According to PBEsol, σ-Ta₂Al (P4₂/mnm, tetragonal) (uniaxial strain ε = +1% along [110]) has a theoretical band-gap energy of 0.0 eV. In the lab, unstrained Ta2Al (P42/mnm) shows a band gap of 0 eV (metallic, no gap).